First-principles data

Calculations on an In atom (bonded to 6 O; to 5 O without the defect; 2.78 Å from the defect) at interstitial H (charge -1; as a hydroxyl; nearest metals Zn at 2.2 Å, Zn at 2.4 Å, In at 2.8 Å, Ga at 2.9 Å and Zn at 3.1 Å) in InGaZnO4 (amorphous) with DFT (r2SCAN) (remark: such values missed their lab check, which had only other elements; a learned potential made the glass; metals trap two of the electrons, and in HSE06 such forms are almost never as stable as charge +1; includes a lasting rearrangement of the glass) yield a quadrupole coupling C_Q of ¹¹⁵In of 109 MHz and a field-gradient asymmetry η of 0.54.